DFT results

## Mg diffusing along the (10-12)[1-210] STGB of hcp Ru
RPBE results
remark: the same calculation in r2SCAN missed its lab check
activation energy for migration of the Mg–vacancy pair on Ru sites along [1-210]: 2.43 eV
activation energy for migration of the Mg–vacancy pair on Ru sites along [10-1-1]: 2.88 eV
migration energy of the Mg interstitial or interstitialcy along [1-210]: 1.27 eV

## amorphous In-Zn oxide (In:Zn = 1:1), In atom (neighbours O at 2.12, 2.43 and 2.45 Å; H at 1.76 Å; nearest metal Zn at 3.09 Å; 1.69 Å from the defect) with the most spin in its sphere at an O vacancy with one H 2.7 Å away (charge 0; as H on metal; the missing O was bonded to 2 In and 1 Zn; the metals nearest to the vacant site are In at 1.7 Å, Zn at 2.1 Å, In at 2.2 Å, In at 3.1 Å and Zn at 3.7 Å)
r2SCAN results
remark: a learned potential made the glass; this form is never the stable one in HSE06
s-channel spin population in the atom's projector augmented-wave sphere: 0.070 electrons
p-orbital spin population in the atom's PAW sphere: 0.128 electrons
local d spin magnetization in the PAW sphere: 0.003 electrons

## monoclinic HfO2, Ti incorporated on the Hf sublattice next to N at an interstitial site, charge 0, spin 1/2, about C1 symmetry, nucleus: O with 1 Ti at 2.04 Å and 2 Hf at 2.04 Å, 2.61 Å from the atom with the most spin
PBEsol on HSE06 geometries results
remark: this charge is never the stable one; the sign means little, as η is near 1
electric quadrupole interaction constant eQV_zz/h of O-17: -1.15 MHz

## wurtzite AlN in P63mc, Be on Al's site next to Hf on Al's site, charge -1, spin 1/2, about C1 symmetry, nucleus: Al with 4 N at 1.88 to 1.92 Å, 3.0 Å from the atom with the most spin
DD-PBE0 on HSE06 geometries results
²⁷Al nuclear quadrupole coupling constant (NQCC): -1.93 MHz
Voronoi spin population of the atom: 0.102 electrons